Simulation summary

Q: What does transition-state theory on r2SCAN+rVV10 give for triethylaluminium adsorbed on a full inhibitor layer of aniline (bound by aniline → C6H6N* + ½ H2; 5.4 per nm²) on clean (111) facet of Cu (lateral cell area: 1.48 nm²) (remark: not checked against measurements; with estimated vibrations)?
A: The log10 of the molecular desorption rate constant in s⁻¹ at 150 °C is 12.4.

Q: What does transition-state theory on r2SCAN+rVV10 give for Mo(CO)6 adsorbed on a full inhibitor layer of hexafluoroacetylacetone (enol) (bound by Hhfac → C5HO2F6* + ½ H2; 2.8 per nm²) on bare TiN(100) surface (lateral cell area: 1.78 nm²) (remark: not checked against measurements; its electronic state is in doubt; with estimated vibrations)?
A: The log10 of the molecular desorption rate constant in s⁻¹ at 150 °C is 12.2.

Q: What does transition-state theory on optB88-vdW//r2SCAN+rVV10 give for (cyclopentadienyl)tris(dimethylamido)zirconium adsorbed on a full inhibitor layer of butanethiol (bound by BuSH → C4H9S* + ½ H2; 6.1 per nm²), less one molecule per cell, on clean (110) facet of W (lateral cell area: 1.48 nm²) (remark: not checked against measurements; the reference layer relaxed to a lower form; with estimated vibrations)?
A: The log10 of the molecular desorption rate constant in s⁻¹ at 150 °C is 10.3 and the log10 of the molecular desorption rate constant in s⁻¹ at 250 °C is 12.0.

Q: What does transition-state theory on rev-vdW-DF2//r2SCAN+rVV10 give for bis(cyclopentadienyl)ruthenium adsorbed on α-cristobalite SiO2(101) with 4.9 Cl per nm² (1.63 nm² cell) (remark: not checked against measurements)?
A: The log10 of the molecular desorption rate constant in s⁻¹ at 150 °C is 12.6.

Task: estimate the transition-state theory on rev-vdW-DF2//r2SCAN+rVV10 result for H2 adsorbed on amorphous HfO2 at 6.7 OH per nm² with surface O-MoOF3* formed via O-H* + MoOF4 → O-MoOF3* + HF (lateral cell area: 1.19 nm²) (remark: not checked against measurements; one patch of a glass that a learned potential made; the precursor's own reaction is doubtful).
Answer: log10 of the molecular desorption rate constant in s⁻¹ at 450 °C 13.1